DFT results

TaNb2VN4 in Pmm2, no. 25 by DFT-r2SCAN => maximum distance from Ta to its first-shell neighbors 2.182 Å
HfTaNb4B8 in C2/m, no. 12, biaxially strained by +0.75% in the (001) plane by DFT-r2SCAN => maximum distance from Ta to its first-shell neighbors 2.511 Å, strain component in the direction normal to (001) -0.282 %
Ta2Nb2CN3 in Cm, no. 8, -1% axial strain in the [100] direction by DFT-r2SCAN => maximum distance from Ta to its first-shell neighbors 2.232 Å, mean transverse normal strain 0.247 %
TaNb5Mo6 in Immm by DFT-r2SCAN => maximum distance from Ta to its first-shell neighbors 2.791 Å